{"compound": "KLaHf2O6", "space_group": "Pmm2", "method": "MACE-MPA-0 (machine-learned potential)", "frequency of the lowest Γ-point optical mode (negative values denote imaginary frequencies) [cm^-1]": 42.81}